DFT results

We ran GGA-PBEsol on BaLi2HfSe3S (Cm) (remark: without LO-TO splitting) and found that its highest phonon wavenumber at q = 0 (without LO–TO splitting) is 355 cm^-1.
When AgCuGa2Se4 (silver copper gallium selenide) (I-4) (P = 6 GPa) is calculated with GGA-PBEsol (remark: without LO-TO splitting), the highest phonon wavenumber at q = 0 (without LO–TO splitting) is 278 cm^-1.